Calculated properties

* bare MgO (100) substrate, surface Mg atom (bonded to 5 O, and to O of the adsorbate; 0.1 Å above the adsorbate-free surface's top heavy atom; one of 2 alike) beside reacted acetylacetone (enol) (split into C5H7O2 (on Mg) and H (on O)), surface coverage 0.71 nm⁻²: r2SCAN on r2SCAN+rVV10 geometries (remark: other products may be lower) ground-state partial charge on Mg from Bader analysis 1.69 e, Mg Bader charge (core-hole state, incl. hole charge) 2.30 e